DFT results

crystal	symmetry	system	theory	remark	isotropic hyperfine parameter a for ²⁷Al [MHz]	²⁷Al dipolar hyperfine coupling b (A∥ = a_iso + 2b) [MHz]
α-Al2O3	R-3c	Bi on Al's site, charge +1, spin 1/2, about C3 symmetry, nucleus: Al with 6 O at 1.84 to 2.01 Å, 2.93 Å from the atom with the most spin	DFT-HSE06	the isotropic part lacks core polarization	-3.28	0.31
AlN	-	Hf-O pair (Hf(Al)–O(N)), charge -1, spin 1/2, about Cs symmetry, nucleus: Al with 3 N at 1.94 to 1.96 Å, 2.7 Å from the atom with the most spin	r2SCAN on HSE06 geometries	the isotropic part lacks core polarization	-128	-7.75